- reaction TaCp(CO)2* → TaCp(CO)* + CO* on Si-terminated TaSi2(10-12): RPBE//rev-vdW-DF2 (remark: this method puts whole depositions too far uphill; the surface itself rearranges) ΔEr (each adsorbed species calculated separately) -0.33 eV
- TiN(001)/m-ZrO2(010)/TiN(001) stack with 5.5 excess O nm⁻² and an interstitial F, N = 9.2×10¹³ cm⁻², 2.1 Å from the electrode's outermost plane at interface 1: PBEsol (remark: one site in one model) defect-induced gain in Bader electrons of the electrode -0.64, Bader charge of the F atom -0.75 e
- Al-Re compound Al6Re (space group No. 63), interstitial Re: RPBE + dilute-defect thermodynamics (remark: not checked against measurements; a host atom left its site as it relaxed; may depend on the cell's size) effective E_f of the defect in stoichiometric material at low T 2.67 eV
- Si, Sb substitutional adjacent to N at an interstitial site, charge 0, Cs symmetry, local vibrational mode: the highest of 3: r²SCAN harmonic frequency 1005 cm⁻¹, harmonic mode frequency ω (64-site supercell, Brillouin zone sampled at one point) 1014 cm⁻¹, harmonic wavenumber after ¹⁴N → ¹⁵N isotopic substitution at the defect N atom 978 cm⁻¹
- the gas-phase ion-pair formation e⁻ + FeCl(CO)3 → Fe(CO)3⁺ + Cl⁻ + e⁻: B2GP-PLYP-D3(BJ)//ωB97X-D3(BJ) (remark: not checked against measurements; a ground state's spin is unsure) thermodynamic energy threshold E_thr at 0 K 7.35 eV
- single O-for-Sc substitution 2.6 Å under the mixed Al–Sc termination of Al3Sc(111), O moves off-site on relaxation: r²SCAN+rVV10 on rescaled rev-vdW-DF2 geometries (remark: the same calculation in rev-vdW-DF2 missed its lab check on pure metals; metastable, as the impurity lies lower away from the site) substitution energy of O for Sc (O referenced to gas-phase H2O minus H2, Sc to solid Sc) 1.38 eV, segregation energy E_seg with respect to the same type of site at a depth of 4.9 Å (negative if this site is favoured) -0.55 eV
- NH2/NH-terminated β-Si3N4(0001) with 6.0 NH2 nm⁻² and 6.0 NH nm⁻², Al atom (bonded to 3 N, and to N of the surface) of intact adsorbed Al(NMe2)3, adsorbed at a surface density of 0.67 × 10¹⁴ per cm²: r²SCAN+rVV10 distance from Al to its nearest bonded N neighbour 1.83 Å, maximum bond distance r_max(Al–N) 1.85 Å, Al–N(surf) bond length 2.00 Å, height above the topmost non-hydrogen atom of the adsorbate-free surface 2.0 Å
- interstitial Cu in amorphous Ge2As3Se5, ensemble mean over amorphous models, lowest-energy site in each: r²SCAN+rVV10 on r²SCAN geometries (remark: not checked against measurements; a learned potential made the glass; the guest binds to a flaw of the glass in some cells; charge or spin leaves the guest in some cells) ε(0/+) − Ev 0.78 eV, ε(-/0) − Ev 0.90 eV
- rocksalt (RS) Al0.67Sc0.33N supercell with 6.25 substitutional Zn atoms per 100 cation sites and 2.08 compensating vacancies per 100 N sites, relaxed lattice parameters and positions (zero stress), one Al29Sc16Zn3N47 SQS, no configurational averaging: LDA (remark: the same calculation in r2SCAN+rVV10 missed its lab check) energy relative to the wurtzite phase 8.8 meV per formula unit
- breaking of the Ge-Si bond in a cluster model of SiGe, Ge(SiH3)2(OH)-SiH3, on reaction with HF in the aqueous phase, extra explicit H2O: 3, etchant: 1 mol/L, pathway: direct, no adduct: ωB97M-V/C-PCM//B3LYP-D4 (remark: this method missed its lab check; the change with temperature is unreliable; ωB97M-V's barriers for Ge and SiGe are far above those from measured etch rates) log10 k (Eyring, per bond, k in s⁻¹, 80 °C, 1 M etchant) -13.3
- OH⁻ attack on a WO2(OH)-OWO2OH cluster representing WO3 with W–O bond rupture in aqueous medium, no further explicit waters, etchant at 1 mol/L, hydrolysis: LC-ωPBE-D3(BJ)/SMD//B3LYP-D4 (remark: this method missed its lab check; the change with temperature is unreliable; the metal has fewer neighbors than in many solids, so may react far more easily than its film; the metal may hold too few waters; with so few waters the separated reactants lie too high, so the etchant seems too reactive; ωB97M-V's barriers on metals are below measured ones; forms with a further bridge, which can be much lower, were left out) log10 k (Eyring, per bond, k in s⁻¹, 80 °C, 1 M etchant) 10.0
- adsorbed iridium cluster of 3 atoms on single-layer MoSe2, lowest total energy among the structures sampled, no cluster-surface reaction: rev-vdW-DF2 (remark: the same calculation in r2SCAN+rVV10 missed its lab check; rests on an intact structure that is metastable against reacting with the surface) cluster binding energy per atom vs. separated adatoms on the surface (positive = bound) 1.08 eV, energy to remove one atom from the cluster as an isolated adatom 2.44 eV